r2SCAN predicts that LaMgNiAl in No. 38 has a ρλ along the worst axis of 25.3 ×10⁻¹⁶ Ω m².